First-principles data

compound	space group	functional	remark	mixing energy relative to CdHgSeTe and CdHgSTe in the R3m structure [meV atom⁻¹]
Cd₃Hg₃Se₂STe₃	Cm	DFT-HSE06	doubtful: it includes the strain energy of another functional's geometry	-0.515
Cd3Hg3SeS2Te3	Cm	DFT-HSE06	doubtful: it includes the strain energy of another functional's geometry	-0.431